interstitial O near the interface of orthorhombic HfO2(100) on amorphous SiO2, 6.2 Å into the amorphous SiO2 from interface 2, bonded to 2 Si at charge 0, bonded to 2 Si at charge -2, Fermi level at the VBM of orthorhombic HfO2, against O2 molecules by HSE06 hybrid DFT (remark: one site in one model; not checked against measurements) => formation energy (charge 0) 1.88 eV
H_i point defect near the interface of a-Al2O3 on a-InGaZn4O7, depth of 1.5 Å in amorphous Al2O3 from interface 2, 1 O neighbor(s) in charge state +1, 2 Al neighbor(s) in charge state -1, EF = E_VBM of a-InGaZn4O7, referenced to molecular H2 by r2SCAN meta-GGA (remark: one site in one model; not checked against measurements) => formation energy (charge 0) 2.20 eV, formation energy (charge -1) 2.87 eV
N on O's site in amorphous InGaZnO4 of low density (5.24 g/cm³), at an O site originally bonded to Zn at 1.99 Å, Zn at 2.00 Å, In at 2.05 Å, In at 2.16 Å, Fermi level at the conduction band minimum, against ½N2 and ½O2 by r2SCAN meta-GGA (remark: a learned potential made the glass; not checked against measurements, and a related check on crystals missed; a single hole may be bound too weakly; one site in one model) => formation energy (charge 0) 4.59 eV
cyclo[C(CH2CH3)(SiI2)CHCHCHCH] adsorbate on the Ni-terminated δ-Ni2Si(100) facet (axes b < a < c) by RPBE//rev-vdW-DF2 (remark: the same calculation in rev-vdW-DF2 missed its lab check; some starts fell apart, so it may be short-lived) => formation energy (against CH4(g), SiH4(g), HI(g) and H2(g)) 5.68 eV